Simulation summary

We ran PET-OMat-S (machine-learned potential) on monoclinic ZrPdNi2Si4 (space group Pm, monoclinic) (+4.5% (001) biaxial strain) and found that its E_strain is 21.83 meV atom⁻¹ and its average in-plane stress (σ_xx + σ_yy)/2 (tensile > 0) is 3.387 GPa.
When cubic Ca2TiMnO6 (space group Fm-3m, cubic) (constrained to the Sr2TiMnO6 lattice) is calculated with PBEsol+U, the maximum spin magnetic moment on a single atom is 2.920 Bohr magnetons.